Calculations on orthorhombic Mn$_2$FeAl (011) [Imm2] (Mn-terminated, with Mn and Fe beneath and, on the other side, Al-terminated, with Fe beneath) with DFT-r2SCAN yield a mean surface energy of 2.15 J/m² and a mean tensile surface stress averaged over directions of 1.0 N/m.